Simulation summary

## Co4 Ge1 Si3 [No. 146], at 16 gigapascals
LDA results
remark: without LO-TO splitting
maximum zone-center phonon frequency (no LO-TO splitting): 477 cm-1

## CsCl-type RuSi [Pm-3m], -4.5% uniaxial strain along [001]
RPBE results
remark: without LO-TO splitting
maximum zone-center phonon frequency (no LO-TO splitting): 242 cm-1